{"formula": "(001) rocksalt NY surface", "sg": "Fm-3m, No. 225", "case": "7.3 Å thin film", "xc": "DFT (LDA)", "remark": "doubtful: it includes the strain energy of another functional's geometry", "surface formation energy [J m⁻²]": 1.3}
{"formula": "HfMoN2", "sg": "P-6m2", "case": "(11-20) surface, 8.9 Å film", "xc": "DFT-r2SCAN", "remark": "doubtful: it includes the strain energy of another functional's geometry", "surface formation energy [J m⁻²]": 1.5}
{"formula": "(11-20) C2MoTi surface", "sg": "R-3m, No. 166", "case": "4.5 Å thin film", "xc": "DFT-PBEsol", "surface formation energy [J m⁻²]": 3.3}
{"formula": "(110) Fe5Ni4Pt surface", "sg": "P4/mmm, No. 123", "case": "3.6 Å thin film", "xc": "PET-OMat-S (machine-learned potential)", "surface formation energy [J m⁻²]": 2.3}
{"formula": "(001) MnP-type NiSi surface", "case": "11.3 Å thin film", "xc": "DFT-r2SCAN", "surface formation energy [J m⁻²]": 2.1}
{"formula": "(11-20) Co3Si5Zn surface", "sg": "P3m1, No. 156", "case": "5.7 Å thin film", "xc": "SevenNet-0 (machine-learned potential)", "surface formation energy [J m⁻²]": 1.1}
{"formula": "BeHgZnTe3", "sg": "Cm", "case": "(010) surface, 8.5 Å film", "xc": "PW91", "remark": "doubtful: it includes the strain energy of another functional's geometry", "surface formation energy [J m⁻²]": 0.2}
{"formula": "Ti4CN3", "sg": "R-3m", "case": "(11-20) surface, 6.0 Å film", "xc": "DFT-PBEsol", "surface formation energy [J m⁻²]": 3.2}
{"formula": "D022 VAl3", "sg": "I4/mmm", "case": "(100) surface, 9.4 Å film", "xc": "DFT-r2SCAN", "surface formation energy [J m⁻²]": 2.1}
{"formula": "(100) B2CoV surface", "sg": "I-4m2, No. 119", "case": "7.4 Å thin film", "xc": "PET-OMat-S (machine-learned potential)", "surface formation energy [J m⁻²]": 3.5}
{"formula": "NiB", "sg": "Cmcm", "case": "(001) surface, 10.4 Å film", "xc": "DFT (LDA)", "surface formation energy [J m⁻²]": 3.1}
{"formula": "Cr", "sg": "Im-3m", "case": "(001) surface, 8.5 Å film", "xc": "rev-vdW-DF2", "remark": "doubtful", "surface formation energy [J m⁻²]": 3.9, "observed": "Cr (Im-3m): mean surface energy = 2.3 J/m² (solid at melting point)"}
{"formula": "(11-20) As3Cd4Rb surface", "sg": "R-3m, No. 166", "case": "4.5 Å thin film", "xc": "DFT-PBE", "remark": "doubtful: it includes the strain energy of another functional's geometry", "surface formation energy [J m⁻²]": 0.4}
{"formula": "CoSbO4", "sg": "Imma", "case": "(110) surface, 6.3 Å film", "xc": "DFT-PBEsol", "surface formation energy [J m⁻²]": 1.1}
{"formula": "(10-10) ordered W0.5Mo0.5N surface", "sg": "P-3m1, No. 164", "case": "7.3 Å thin film", "xc": "r2SCAN+D3(BJ)", "surface formation energy [J m⁻²]": 2.7}
{"formula": "(110) C5Mo6 surface", "sg": "C2/m, No. 12", "case": "8.9 Å thin film", "xc": "MACE-MPA-0 (machine-learned potential)", "surface formation energy [J m⁻²]": 2.3}